Computed values

Calculations on the ligand transfer F* + BCl3 → Cl* + BFCl2, which hands Cl to a top Ga atom (originally bonded to 3 F and 2 O) on fluorinated β-Ga2O3(010), with 11.6 F per nm² (1.37 nm² cell) with r2SCAN+rVV10 (remark: not checked against measurements; the surface is metastable, as it has a lower form) yield an adsorption energy before reaction (negative if bound) of -1.56 eV.

Calculations on an O atom (bonded to 3 In; 3.03 Å from the defect) at an O vacancy (charge +2; the missing O was bonded to 3 In and 1 Ga; nearest metals Ga at 2.3 Å, In at 2.6 Å, In at 2.6 Å, In at 2.6 Å and Zn at 2.7 Å) in In-Ga-Zn oxide (amorphous, 4:1:1 metal atomic ratio) with LAK on r2SCAN geometries (remark: such values missed their lab check; a learned potential made the glass) yield a quadrupole coupling C_Q of ¹⁷O of 4.46 MHz.

Calculations on interstitial hydrogen close to the interface between pseudomorphic In0.5Ga0.5As and InP(001) (distance 3.1 Å into In0.5Ga0.5As from interface 1, bonding: 1 As at q = +1, 1 Ga at q = -1) with DFT-HSE06 (remark: one site in one model; a metastable level; this method missed its lab check; includes rebonding) yield a mass-weighted displacement ΔQ between the charge states (0/-1) of 11.4 amu^½ Å.

With r2SCAN on r2SCAN+rVV10 geometries, we obtain for a Cl atom (bonded to O of the surface) of reacted Cl2 (split into Cl (on Hf) and Cl (on O)) on clean m-HfO2(001) (0.95 nm⁻² coverage) (remark: the surface is metastable, as it has a lower form; other products may be lower; less sure, as electrons probably drifted into a level that the hole pulls down) a Bader charge of Cl (with the core hole, counting its charge) of 0.54 e and an adsorbate's gain of Bader electrons with the core hole (which overstates the charge transfer) of 0.61.

Calculations on the protolytic cleavage of a ligand from ReF6 by CH3CH(CH3)OH yielding Re(CH3CH(CH3)O)F5 and HF in the gas phase with PW6B95-D3(BJ)//ωB97X-D3(BJ) (remark: the same calculation in ωB97M-V missed its lab check on activation energies; strong spin-orbit coupling is left out) yield an activation enthalpy at 298 K (from separated reactants, doublet path) of 27.4 kJ/mol.

Calculations on an Al-on-Y substitution in bixbyite Y2O3 (charge +2, C2 symmetry, local vibrational mode: the 2nd highest of 2, mainly a stretch of O-Al) with RPBE at r2SCAN's lattice (remark: its lab check passed, but had no case like this; may lie within the host's longitudinal optical band) yield a harmonic wavenumber of 620 cm-1.

Calculations on a free-standing (001) film of 6 cation layers cut from antipolar orthorhombic (Pbca) Hf0.5Zr0.5O2 (indexed on a 10.0 × 5.2 × 5.1 Å cell, Hf and Zr in alternate planes, bare, doped with 2 Gd for Hf and 1 O vacancy per 53 Å² cell, dopants in the outermost cation layer) with PBEsol on r2SCAN+rVV10 geometries (remark: the same calculation in r2SCAN+rVV10 missed its lab check; includes a lasting rearrangement of the host; the doped film is only metastable with the dopants in the middle; includes a rearrangement of a face with the dopants in the middle) yield a segregation energy from the film's middle (negative if favorable) of -0.637 eV per Gd.

With r2SCAN on HSE06 geometries, we obtain for As on Si's site next to Cl on C's site in 4H-SiC in P63mc (4H polytype, charge -1, spin 1/2, on the hexagonal site of C and the hexagonal site of Si, about C1 symmetry, nucleus: As with 3 C at 1.91 Å and 3 Si at 2.52 to 2.53 Å, part of the defect, 4.18 Å from the atom with the most spin) (remark: the isotropic part lacks core polarization; in a test radical the isotropic part was over 25% off the all-electron value) an isotropic ⁷⁵As hyperfine coupling a of -1.00 MHz and an axial ⁷⁵As hyperfine coupling b (A∥ = a + 2b) of -0.03 MHz.